According to optB88-vdW on rev-vdW-DF2 geometries, an ordered monolayer of the phosphonic acid C6H7O3P (R-PO(OH)2 → RPO3H* + ½ H2, R = phenyl) on pristine (110) facet of Cu (3.19 molecules/nm², 2 per cell) (remark: this kind of calculation missed its lab check; such changes were mostly too negative; noisy by about 0.05 eV; a thicker slab binds a little more weakly) has a ΔΦ of -1.16 eV.

According to BEEF-vdW on rev-vdW-DF2 geometries, an ordered monolayer of the carboxylic acid C11H5F17O2 (R-COOH → RCOO* + H*, R = 1H,1H,2H,2H-perfluorodecyl, H* on a surface anion) on bare tetragonal SrTiO3(001), SrO-ended (2.2 molecules/nm², 2 per cell) (remark: this kind of calculation missed its lab check; such changes were mostly too negative) has a coating-induced vacuum level shift without band bending of 1.66 eV.